Calculated properties

When the gas-phase dissociative electron attachment e⁻ + Pd(acac)2 → Pd(acac) + acac⁻ (acac: acetylacetonato) is calculated with ωB97M-V//ωB97X-D3(BJ) (remark: not checked against measurements), the thermodynamic energy threshold E_thr at 0 K is 0.60 eV.
We ran ωB97M-V//ωB97X-D3(BJ) on the gas-phase dissociative ionization e⁻ + BMe3(NCMe) → BMe2(NCMe) + CH3⁺ + 2 e⁻ (NCMe: acetonitrile) (remark: not checked against measurements) and found that its thermodynamic energy threshold E_thr at 0 K is 12.41 eV.
We ran B2GP-PLYP-D3(BJ)//ωB97X-D3(BJ) on the gas-phase dissociative ionization e⁻ + Ta(NtBu)F → Ta(NtBu) + F⁺ + 2 e⁻ (remark: not checked against measurements) and found that its thermodynamic energy threshold E_thr at 0 K is 23.44 eV.
When the gas-phase dissociative ionization e⁻ + CoMe(CO)4 → Co(CO)4 + CH3⁺ + 2 e⁻ is calculated with ωB97M-V//ωB97X-D3(BJ) (remark: not checked against measurements; the double hybrid and the other functionals disagree), the thermodynamic energy threshold E_thr at 0 K is 11.34 eV.
When the gas-phase dissociative electron attachment e⁻ + MgCl(OiPr) → MgCl⁻ + OiPr is calculated with ωB97M-V//ωB97X-D3(BJ) (remark: not checked against measurements), the thermodynamic energy threshold E_thr at 0 K is 2.49 eV.
When the gas-phase dissociative ionization e⁻ + Ru(Me-amd)(CO) → Ru(Me-amd) + CO⁺ + 2 e⁻ (Me-amd: N,N'-dimethylacetamidinato) is calculated with ωB97M-V//ωB97X-D3(BJ) (remark: not checked against measurements; a ground state's spin is unsure), the thermodynamic energy threshold E_thr at 0 K is 16.57 eV.
We ran PBE0-D3(BJ)//ωB97X-D3(BJ) on the CHF2CFOCH2CF3 + F⁺ + 2e⁻ channel in the electron ionization of gas-phase CF3CH2OCF2CHF2 (parent molecule: 1,1,2,2-tetrafluoroethyl 2,2,2-trifluoroethyl ether) and found that its thermodynamic energy threshold E_thr at 0 K is 22.49 eV.
When the gas-phase dissociative ionization e⁻ + MoCl(NCMe)2 → Mo(NCMe)2 + Cl⁺ + 2 e⁻ (NCMe: acetonitrile) is calculated with ωB97M-V//ωB97X-D3(BJ) (remark: not checked against measurements), the thermodynamic energy threshold E_thr at 0 K is 17.45 eV.
We ran ωB97M-V//ωB97X-D3(BJ) on the gas-phase ion-pair formation e⁻ + SiH2(vinyl) → SiH2⁻ + C2H3⁺ + e⁻ (remark: not checked against measurements) and found that its thermodynamic energy threshold E_thr at 0 K is 10.57 eV.
When the reaction VO(NH2)(g) + e⁻ → VO⁺(g) + NH2⁻(g) + e⁻ is calculated with B2GP-PLYP-D3(BJ)//ωB97X-D3(BJ) (remark: not checked against measurements), the thermodynamic energy threshold E_thr at 0 K is 9.87 eV.
We ran PBE0-D3(BJ)//ωB97X-D3(BJ) on the gas-phase dissociative electron attachment e⁻ + AsH2(NH2) → AsH(NH2)⁻ + H (remark: not checked against measurements) and found that its thermodynamic energy threshold E_thr at 0 K is 2.08 eV.
When the gas-phase dissociative ionization e⁻ + SiMe3(dmae) → SiMe2(dmae) + CH3⁺ + 2 e⁻ (dmae: 2-dimethylaminoethoxo) is calculated with ωB97M-V//ωB97X-D3(BJ) (remark: not checked against measurements), the thermodynamic energy threshold E_thr at 0 K is 13.76 eV.
When the gas-phase dissociative electron attachment e⁻ + P(OH)3 → P(OH)2⁻ (as loosely held pieces) + OH is calculated with ωB97M-V//ωB97X-D3(BJ) (remark: not checked against measurements; a ground state's spin is unsure), the thermodynamic energy threshold E_thr at 0 K is 4.01 eV.
We ran ωB97M-V//ωB97X-D3(BJ) on the gas-phase dissociative electron attachment e⁻ + TiCpBr → TiBr⁻ + Cp (remark: not checked against measurements) and found that its thermodynamic energy threshold E_thr at 0 K is 3.40 eV.
We ran r2SCAN-D4//ωB97X-D3(BJ) on the dissociative attachment process e + IrOBr4 → O + IrBr4⁻ in the gas phase (remark: not checked against measurements) and found that its thermodynamic energy threshold E_thr at 0 K is -0.60 eV.
When the gas-phase dissociative ionization e⁻ + SiHEt3 → SiEt3⁺ + H + 2 e⁻ is calculated with PBE0-D3(BJ)//ωB97X-D3(BJ) (remark: not checked against measurements), the thermodynamic energy threshold E_thr at 0 K is 9.79 eV.
We ran PBE0-D3(BJ)//ωB97X-D3(BJ) on the gas-phase dissociative ionization e⁻ + InCl2(OPh) → InCl2⁺ + OPh + 2 e⁻ (remark: not checked against measurements) and found that its thermodynamic energy threshold E_thr at 0 K is 10.20 eV.
When the gas-phase dissociative electron attachment e⁻ + SiH2Et2 → SiH2Et⁻ + C2H5 is calculated with ωB97M-V//ωB97X-D3(BJ) (remark: not checked against measurements), the thermodynamic energy threshold E_thr at 0 K is 2.42 eV.
When the gas-phase dissociative electron attachment e⁻ + RuFCl → RuCl + F⁻ is calculated with PBE0-D3(BJ)//ωB97X-D3(BJ) (remark: not checked against measurements), the thermodynamic energy threshold E_thr at 0 K is 1.59 eV.
When the dissociation of an isolated SiCl3I molecule into SiCl2I and Cl⁻ upon capture of a free electron is calculated with CCSD(T)//ωB97X-D3(BJ) (remark: not checked against measurements), the thermodynamic energy threshold E_thr at 0 K is 1.01 eV.
We ran r2SCAN-D4//ωB97X-D3(BJ) on the gas-phase dissociative ionization e⁻ + HfCl3I → HfCl3 + I⁺ + 2 e⁻ (remark: not checked against measurements; includes a large, rough spin-orbit shift) and found that its thermodynamic energy threshold E_thr at 0 K is 14.09 eV.
We ran CCSD(T)//ωB97X-D3(BJ) on the electron-impact fragmentation of SiH2I2 gas into the cation SiHI2⁺ and the atomic anion H⁻ (remark: not checked against measurements) and found that its thermodynamic energy threshold E_thr at 0 K is 10.31 eV.
We ran ωB97M-V//ωB97X-D3(BJ) on the gas-phase dissociative electron attachment e⁻ + WOS2 → WS2 + O⁻ (remark: not checked against measurements; a ground state's spin is unsure) and found that its thermodynamic energy threshold E_thr at 0 K is 4.89 eV.
When the gas-phase dissociative electron attachment e⁻ + InCl2(OPh) → InCl2⁻ + OPh is calculated with ωB97M-V//ωB97X-D3(BJ) (remark: not checked against measurements), the thermodynamic energy threshold E_thr at 0 K is -1.09 eV.
When the gas-phase dissociative electron attachment e⁻ + CuCl(vtms) → CuCl⁻ + SiMe3(vinyl) (vtms: vinyltrimethylsilane) is calculated with r2SCAN-D4//ωB97X-D3(BJ) (remark: not checked against measurements), the thermodynamic energy threshold E_thr at 0 K is 0.66 eV.
When the electron-impact fragmentation of SiCl3(NSi2H6) gas into the cation SiCl2(NSi2H6)⁺ and the atomic anion Cl⁻ is calculated with PBE0-D3(BJ)//ωB97X-D3(BJ) (remark: not checked against measurements), the thermodynamic energy threshold E_thr at 0 K is 8.11 eV.
We ran B2GP-PLYP-D3(BJ)//ωB97X-D3(BJ) on the reaction Cr(OH)2(g) + e⁻ → Cr(OH)⁺(g) + OH⁻(g) + e⁻ (remark: not checked against measurements) and found that its thermodynamic energy threshold E_thr at 0 K is 9.91 eV.
We ran ωB97M-V//ωB97X-D3(BJ) on the electron-impact fragmentation of HOCl gas into the cation ClO⁺ and the atomic anion H⁻ (remark: not checked against measurements) and found that its thermodynamic energy threshold E_thr at 0 K is 14.03 eV.
We ran ωB97M-V//ωB97X-D3(BJ) on the gas-phase ion-pair formation e⁻ + Si(O)MeF → SiOF⁻ + CH3⁺ + e⁻ (remark: not checked against measurements) and found that its thermodynamic energy threshold E_thr at 0 K is 10.56 eV.
We ran CCSD(T)//ωB97X-D3(BJ) on the dissociative attachment process e + TeOBr → O + TeBr⁻ in the gas phase (remark: not checked against measurements) and found that its thermodynamic energy threshold E_thr at 0 K is 1.20 eV.
When the gas-phase dissociative ionization e⁻ + GeMe3(NHMe) → GeMe2(NHMe)⁺ + CH3 + 2 e⁻ is calculated with B2GP-PLYP-D3(BJ)//ωB97X-D3(BJ) (remark: not checked against measurements), the thermodynamic energy threshold E_thr at 0 K is 8.98 eV.
We ran ωB97M-V//ωB97X-D3(BJ) on the gas-phase ion-pair formation e⁻ + MoO2Cl(NEtMe) → MoOCl(NEtMe)⁺ + O⁻ + e⁻ (remark: not checked against measurements) and found that its thermodynamic energy threshold E_thr at 0 K is 12.21 eV.